DFT results

| Formula | Space group | System | Method | Result |
|---|---|---|---|---|
| RuZrO4 | No. 65 | Bi_Ru, 1/4 substitution | DFT (PBE) | lattice constant a 6.818 Å; lattice constant b 6.826 Å; lattice constant c 3.252 Å; mean distance from the doped site to its 6 nearest neighbours 2.241 Å; change in volume per atom 5.045 % |
| ordered Hf0.8Zr0.2S2 | No. 12 | - | SevenNet-0+D3(BJ) (machine-learned potential) | bulk modulus 45 GPa |
| Pb4SeSTe2 | No. 10 | - | DFT (PBEsol) | volume 30 Å³/atom |
| In4BaSi3 | No. 123 | Ge_Si (8-fold site), with 8.33% germanium | DFT (PBE) | lattice constant a 4.766 Å; lattice constant c 9.344 Å; mean distance from the doped site to its 8 nearest neighbours 2.981 Å; change in volume per atom 0.524 % |